Compound	Case	Method	Remark	Result
bare (110)-oriented surface of rutile-structured GeO2	-	HSE06 ΔSCF on r²SCAN+rVV10 geometries	its lab check passed, but had no case like this; a 3p hole stands in for the 3d one	bulk-like Ge 3d5/2 binding energy at about 6 Å depth (vacuum-level reference, calibrated using one measured line) 38.74 eV
amorphous HfSiO4 network	reaction Hf-O + H2O → Hf-OH + H-O of one molecule with one Hf-O bond, at one 2.24 Å bond picked as typical, with the attacked Hf bonded to 6 O, and the leaving O to 1 Si and 2 Hf at angles of 104° and 127° to the bond	PBE0-D3(BJ) on r²SCAN+rVV10 geometries	the same calculation in r2SCAN+rVV10 missed its lab check on reaction energies; a learned potential made the glass; other bonds change too; the search is unsure in glasses with a metal; the attacked bond doesn't fully break	overall reaction energy from the free gas molecule and guest-free glass to the product (negative if downhill) -0.18 eV
an isolated pair of neutral Ne and Hg atoms	lowest electronic state found, head-on collision, by centre-of-mass energy	scalar-relativistic LDA	not checked against measurements	r_min at 1000 eV 0.533 Å; r_min at 3000 eV 0.3636 Å
gas-phase ion-pair formation e⁻ + Cp → C5H4⁺ (SMILES [C]1C=CC=C1) + H⁻ + e⁻	parent molecule: cyclopentadienyl radical	PBE0-D3(BJ)//ωB97X-D3(BJ)	not checked against measurements	Eth (thermochemical, 0 K) 12.61 eV